DFT results

According to hybrid DFT (HSE06), the (101) facet of Ti₃MoRu₂ [No. 123] (11.6 Å film) (remark: doubtful: it includes the strain energy of another functional's geometry) has a specific surface energy of 2.84 J/m2.

According to BEEF-vdW, a neutral W-on-Zr antisite (WZr) in Zr₂Ta₃WC₆ [No. 164] (36-atom cell, from the pure elements) (remark: doubtful: it includes the strain energy of another functional's geometry) has a formation energy E_f of 2.34 eV.

According to optB88-vdW, the (010) facet of GeSe [No. 44] (15.8 Å film) (remark: doubtful: it includes the strain energy of another functional's geometry) has a specific surface energy of 0.33 J/m2.

According to DFT (r2SCAN), rutile-type WO₂ has a cell length a of 4.981 Å, a cell parameter along the c axis of 2.683 Å, a ρ of 10.77 g cm⁻³, a mean nearest-neighbour (NN) spacing of 1.969 Å and a closest atom–atom distance of 1.969 Å. When WO2 (δ, P21/c) is measured, the density is 10.82 g/cm³ (theoretical (X-ray) density).

According to HISS, the (110) surface of Ga2PBi [I-42d] (6.2 Å film) has an E_vac − E_CBM of 4.47 eV.

According to DFT (PBEsol), zinc-blende SnGe has a near-Fermi-level density of states (DOS, window half-width ≈ 0.4 eV) of 0.070 states/eV per atom.

At the DFT (r2SCAN) level, a P dopant on a C site (PC) (site 2 of 2) in HfTi₇C₂N₂ [No. 25] (1 in 8) shows a cell length a of 3.135 Å, a unit-cell edge length b of 7.061 Å, a cell parameter along the c axis of 7.233 Å, an average bond length at the dopant site (6 nearest neighbors) of 2.308 Å and a volumetric strain based on volume per atom of 1.979 %.

According to HISS, a neutral Ga-on-N antisite (GaN) in Sc₃GaN [No. 221] (35-atom cell) has a near-Fermi-level density of states (DOS, window half-width ≈ 0.4 eV) of 0.310 states/eV per atom.

At the r²SCAN+SOC level, Ce₂Si₇ [No. 65] (remark: doubtful: it includes the strain energy of another functional's geometry) shows an E_form of -0.30 eV per atom.

According to rVV10, a freestanding sheet of SiSSe [No. 14] (1 layer) has an ionization potential (IP) of 6.23 eV.

According to r²SCAN+rVV10, a Zn dopant on a Ni site (ZnNi) in Pd₄NiCuSn₂ [No. 47] (1 in 4) has a near-Fermi-level density of states (DOS, window half-width ≈ 0.4 eV) of 0.425 states/eV per atom.

At the rVV10 level, a freestanding sheet of Bi₂SSeI₂ [No. 6] (2 layers) shows a calculated electronic band gap of 1.34 eV.